Simulation summary

[vdW-DF-cx] La3YBi4 (Cmmm): DOS within ~0.2 eV of EF = 0.146 states/eV per atom
[LDA] TaSe2 (R-3m), +2% biaxial strain in the (0001) plane: DOS within ~0.2 eV of EF = 0.623 states/eV per atom, average band velocity magnitude at EF = 4.384 10⁵ m/s
[PBEsol] TiFeCoSi (F-43m): DOS within ~0.2 eV of EF = 0.500 states/eV per atom, average band velocity magnitude at EF = 2.205 10⁵ m/s, DOS spin polarization near EF = 94.66 %, max. atomic spin moment ms = 0.585 Bohr magnetons
[optB86b-vdW] Mo2IrNi (Pmm2): DOS within ~0.2 eV of EF = 0.765 states/eV per atom, average band velocity magnitude at EF = 3.925 10⁵ m/s
[HSE06] CsWBr6 (R-3m), +4.5% biaxial strain in the (0001) plane (remark: doubtful: the average over energy may be far from the value at the Fermi level itself, and can even change the other way): DOS within ~0.2 eV of EF = 0.662 states/eV per atom
[PBEsol] ZnIr2Sn2 (P-3m1), on the lattice of MgIr2Sn2: DOS within ~0.2 eV of EF = 0.484 states/eV per atom, polarization-averaged intraband plasma energy = 5.141 eV, Drude plasma frequency for light polarized in the basal plane = 5.620 eV, unscreened plasma frequency along c = 4.016 eV, product of resistivity and electron mean free path, averaged over directions = 11.77 10⁻¹⁶ Ω m², ρ0λ within the basal plane = 9.699 10⁻¹⁶ Ω m²
[TM] La2Cu2SbP (P-6m2), on the lattice of La2Pt2SbP: DOS within ~0.2 eV of EF = 0.890 states/eV per atom
[HSE06] PdNi2InSb (P3m1), at 5 GPa: DOS within ~0.2 eV of EF = 0.365 states/eV per atom
[optB86b-vdW] LaCoNiAs2 (I-4m2), -1% uniaxial strain along [001]: DOS within ~0.2 eV of EF = 0.904 states/eV per atom, DOS spin polarization near EF = -39.29 %, max. atomic spin moment ms = 0.452 Bohr magnetons, strain-induced change in total energy = 0.230 meV atom⁻¹, stress along the uniaxial loading direction (positive for tension) = -0.626 GPa
[HSE06] Sc2IrZn (Fm-3m): DOS within ~0.2 eV of EF = 0.431 states/eV per atom, average band velocity magnitude at EF = 6.249 10⁵ m/s
[r2SCAN] Sr3InO (Pm-3m), +2% biaxial strain in the (001) plane: DOS within ~0.2 eV of EF = 0.777 states/eV per atom, polarization-averaged intraband plasma energy = 3.044 eV, Drude plasma frequency for light polarized in the basal plane = 2.850 eV, unscreened plasma frequency along c = 3.399 eV, product of resistivity and electron mean free path, averaged over directions = 22.91 10⁻¹⁶ Ω m², ρ0λ within the basal plane = 28.10 10⁻¹⁶ Ω m²
[MN12-L] Cd2Ni3Si (R-3m): DOS within ~0.2 eV of EF = 0.383 states/eV per atom
[r2SCAN] La2AgC (R-3m), on the lattice of Y2AgC: DOS within ~0.2 eV of EF = 0.698 states/eV per atom, average band velocity magnitude at EF = 3.100 10⁵ m/s, polarization-averaged intraband plasma energy = 3.379 eV, Drude plasma frequency for light polarized in the basal plane = 3.870 eV, unscreened plasma frequency along c = 2.073 eV, product of resistivity and electron mean free path, averaged over directions = 16.78 10⁻¹⁶ Ω m²
[HSE06] NbZn2Ga (P4/mmm), -0.75% uniaxial strain along [100]: DOS within ~0.2 eV of EF = 0.180 states/eV per atom, average band velocity magnitude at EF = 8.628 10⁵ m/s, strain-induced change in total energy = 0.518 meV atom⁻¹, stress along the uniaxial loading direction (positive for tension) = -1.514 GPa
[PBEsol] SrIrGe2 (R-3m), +1.5% biaxial strain in the (0001) plane: DOS within ~0.2 eV of EF = 0.659 states/eV per atom, average band velocity magnitude at EF = 4.035 10⁵ m/s, strain-induced change in total energy = 6.196 meV atom⁻¹, average in-plane stress (tensile positive) = 3.194 GPa
[rVV10] NbSnS2Se2 (P-3m1), +2.4% biaxial strain in the (0001) plane, other dimensions held: DOS within ~0.2 eV of EF = 0.466 states/eV per atom, strain-induced change in total energy = 12.04 meV atom⁻¹, average in-plane stress (tensile positive) = 3.285 GPa
[r2SCAN] HfTaCd (P4/nmm), on the lattice of HfTaAg: DOS within ~0.2 eV of EF = 0.633 states/eV per atom, polarization-averaged intraband plasma energy = 4.177 eV, Drude plasma frequency for light polarized in the basal plane = 4.731 eV, unscreened plasma frequency along c = 2.755 eV, product of resistivity and electron mean free path, averaged over directions = 13.51 10⁻¹⁶ Ω m², ρ0λ within the basal plane = 10.85 10⁻¹⁶ Ω m²
[HSE06] LaPt3Ga4 (P4/mmm): DOS within ~0.2 eV of EF = 0.465 states/eV per atom
[HSE06] Au3Ag (Pmm2), at 4.5 GPa: DOS within ~0.2 eV of EF = 0.262 states/eV per atom, average band velocity magnitude at EF = 13.33 10⁵ m/s
[r2SCAN+SOC] Ta4Ti2C3 (P31m): DOS within ~0.2 eV of EF = 0.690 states/eV per atom
[HSE06] Ca2MgGa3 (R-3m), on the lattice of Ca2MgAl3: DOS within ~0.2 eV of EF = 0.430 states/eV per atom
[rev-vdW-DF2] Sc2Pt3Zn (P-3m1): DOS within ~0.2 eV of EF = 0.523 states/eV per atom
[HSE06] LaRu2GeSi (I4mm), on the lattice of LaCo2GeSi: DOS within ~0.2 eV of EF = 0.434 states/eV per atom
[TM] LaEuPo2 (P4/mmm): DOS within ~0.2 eV of EF = 0.517 states/eV per atom, average band velocity magnitude at EF = 5.301 10⁵ m/s, DOS spin polarization near EF = 22.06 %, max. atomic spin moment ms = 6.526 Bohr magnetons